DFT results

We ran r2SCAN meta-GGA on an O atom (bonded to 1 In and 2 Ga; 3.02 Å from the defect) at an O vacancy (charge 0; the missing O was bonded to 1 In and 2 Ga; nearest metals In at 1.7 Å, Ga at 1.8 Å, Ga at 2.6 Å, Ga at 3.1 Å and In at 3.8 Å) in amorphous phase of In-Ga-Zn-O with 3:2:1 cation stoichiometry (remark: such values missed their lab check; a learned potential made the glass) and found that its quadrupole coupling C_Q of ¹⁷O is 5.75 MHz and its field-gradient asymmetry η is 0.15.
When an O atom (neighbours Zn at 2.01 Å (which has 4 O), In at 2.09 Å (4 O), In at 2.24 Å (5 O), In at 2.28 Å (6 O); 2.61 Å from the defect) at an O vacancy (charge 0; the missing O was bonded to 3 In and 1 Zn; nearest metals Zn at 1.6 Å, In at 2.1 Å, In at 2.3 Å, In at 2.8 Å and In at 2.9 Å) in amorphous phase of In-Ga-Zn-O with 5:1:6 cation stoichiometry is calculated with HSE06 on r2SCAN geometries (remark: such values missed their lab check; a learned potential made the glass), the quadrupole coupling C_Q of ¹⁷O is 3.18 MHz and the field-gradient asymmetry η is 0.83.
When Y on Zr's site next to a vacancy of O in ZrSiO4 (I41/amd) (charge -1) is calculated with r2SCAN meta-GGA (remark: such values missed their lab check, which had only other elements), the initial-state Zr 3d binding-energy shift from the perfect crystal (one atom 2.9 Å from the defect's centre) is -0.45 eV.
We ran harmonic transition-state theory on optB88-vdW//rev-vdW-DF2 on the reaction HCl* → Cl* + H* on Si-terminated tetragonal WSi2(112) precovered with 12.1 F per nm² (1.24 nm² cell) (remark: the same calculation in rev-vdW-DF2 missed its lab check on clean surfaces' barriers; the surface itself rearranges; the layer rearranges into a higher form than its reference, and a lower one may exist; the layer has a lower arrangement that the search missed; the search may have missed a lower arrangement of the layer; may include a further rebuilding of the surface; the saddle is mainly another motion than the bond's breaking) and found that its log10 of the backward rate constant in s⁻¹ (300 °C, per site at unit coverages) is -2.1.
When the etch step *In + *OH + HF(g) → *In-F + H2O(g) (HF turning OH into H2O) on hydroxylated bixbyite In2O3(111), with 3.4 bridging OH per nm² (1.78 nm² cell) is calculated with HSE06-D3(BJ)//r2SCAN+rVV10 (remark: not checked against measurements; includes a rearrangement after desorption), the desorption energy of the gaseous product is 0.86 eV.
We ran r2SCAN+rVV10 on one F atom on free-standing monolayer 1H-WSe2 with one Se vacancy in the upper face (where it lands from above) and found that its height above the sheet's mid-plane is 1.29 Å, its Bader charge of F is -0.73 e, its magnetic moment in the PAW sphere of F is 0.04 μB, its shortest distance from the guest F to the sheet's W is 2.15 Å, its largest displacement of an atom of the sheet is 0.25 Å and its net spin moment is 1 μB.
When a surface Hf atom (bonded to 6 O, and to Cl of the adsorbate; 1.8 Å below the adsorbate-free surface's top heavy atom) beside intact adsorbed SiMe2Cl2 on OH-terminated m-HfO2(-111) (terminal OH: 2.3 nm⁻², bridging OH: 2.3 nm⁻²) (coverage 0.76 per nm²) is calculated with PBEsol ΔSCF on r2SCAN+rVV10 geometries (remark: its lab check passed, but had no case like this; partly dissociated, with a bond stretched by over 18%; its calibration, in a metal, may not carry over; at best metastable, as a reacted form is lower; less sure for a transition metal in a compound), the core-level Hf 4f7/2 binding energy (from the vacuum level of the adsorbate-free surface, calibrated to one measured line) is 21.04 eV.
We ran PBEsol on rescaled r2SCAN geometries on a free-standing 1.59 nm diameter [0001] nanowire of WC (P-6m2) (54 atoms per repeat, as W27C27) (remark: functionals differ widely on its moments) and found that its largest atomic magnetic moment is 0.00 μB.
When a Zn atom (bonded to 4 O; to 5 O without the defect; 2.59 Å from the defect) at an O vacancy (charge 0; the missing O was bonded to 2 In, 1 Ga and 1 Zn; nearest metals Ga at 1.4 Å, In at 2.0 Å, In at 2.2 Å, Zn at 2.6 Å and Ga at 3.2 Å) in amorphous phase of In-Ga-Zn-O with 3:1:1 cation stoichiometry is calculated with LAK on r2SCAN geometries (remark: such values missed their lab check; a learned potential made the glass; it may ionize in a larger cell), the quadrupole coupling C_Q of ⁶⁷Zn is -27.9 MHz.
We ran r2SCAN meta-GGA on the recoil ejection of F from the surface of fluorinated wurtzite ZnO(0001), with 5.6 bridging F per nm² (kick along the outward normal to the F atom, which has 3 F-Zn bonds to the surface and lies 0.01 Å below the highest atom, 1.08 nm² cell at 0 K) and found that its mean length of its F-Zn bonds to the surface (before the kick) is 2.16 Å, its Bader charge of the kicked F (before the kick) is -0.78 e and its mean Bader charge of the Zn bonded to it (before the kick) is 1.34 e.
We ran HSE06 hybrid DFT on Ga substituting for As near the pseudomorphic Al0.25Ga0.75As/GaAs(001) interface (0.9 Å into the GaAs from interface 1, at a site bonded to 4 Ga) (remark: one site in one model; not converged with the cell's size; this method missed its lab check; includes rebonding) and found that its vertical level above valence band of GaAs (charge +1 to 0) is 0.22 eV, its relaxation energy after the vertical transition (charge +1 to 0) is 0.19 eV and its mass-weighted displacement ΔQ between the charge states (+1/0) is 5.0 amu^½ Å.
We ran optB88-vdW//rev-vdW-DF2 on the reaction Mo(PhEt)2* → Mo(PhEt)* + PhEt* on Mo(321) precovered with 0.6 PhEt per nm² (1.67 nm² cell, PhEt: ethylbenzene) (remark: the same calculation in rev-vdW-DF2 missed its lab check on clean surfaces' barriers) and found that its energy of the transition state less that on the clean surface, both relative to the gas is 0.21 eV.